Simulation summary

We ran vdW-DF-cx on BaO₄Pb₃ (P6̄2c, #190) and found that its net magnetization is 0.00 Bohr magnetons per atom. When PtS₅Te₂₄Zn₃₀ (C2, #5) is calculated with HSEsol, the net magnetization is 0.00 Bohr magnetons per atom. We ran HSE06 hybrid DFT on Ge₁₆O₄₇TeTi₈ (P1, #1) and found that its net magnetization is 0.00 Bohr magnetons per atom. We ran r2SCAN meta-GGA on BaCs₂Si₂SrTe₆ (C2, #5) and found that its net magnetization is 0.00 Bohr magnetons per atom. We ran r2SCAN+U on MnO₅Te (P2₁/c, #14) and found that its net magnetization is 0.00 Bohr magnetons per atom. When C₅Cs₃Hf₆O₁₀Zr₄ (Cmcm, #63) is calculated with r2SCAN meta-GGA, the net magnetization is 0.00 Bohr magnetons per atom. We ran r2SCAN+rVV10 on F₁₂InK₂NaZn₄ (Imm2, #44) and found that its net magnetization is 0.00 Bohr magnetons per atom. We ran r2SCAN meta-GGA on BiLi₄O₆Tl (P2/c, #13) and found that its net magnetization is 0.00 Bohr magnetons per atom. We ran HSE06 hybrid DFT on CaMg₄N₄Sr (P2₁/m, #11) and found that its net magnetization is 0.00 Bohr magnetons per atom. When Ag3Fe3Ga2Se8 (P-4) is calculated with r2SCAN meta-GGA, the net magnetization is 0.00 Bohr magnetons per atom. We ran r2SCAN meta-GGA on Ca₄KNi₄P₁₂Ru₈ (Cmmm, #65) and found that its net magnetization is 0.00 Bohr magnetons per atom. We ran r2SCAN meta-GGA on CrO₄Pd (Cmmm, #65) and found that its net magnetization is 0.00 Bohr magnetons per atom.